DFT results

ordered Mg0.75Zn0.25O(010) slab in Cm, #8, 8.2 Å thick film by HSE06 → average distance from each atom to its closest neighbor 1.921 angstrom, film thickness (nucleus to nucleus) 6.533 angstrom, shortest interatomic distance d_min 1.869 angstrom
VSn4Se10 in C2/m, #12, freestanding sheet, 1 ML by rVV10 → average distance from each atom to its closest neighbor 2.677 angstrom, geometric thickness (center to center of the outermost atoms) 3.503 angstrom, lattice parameter a 3.797 angstrom, b-axis lattice constant 33.65 angstrom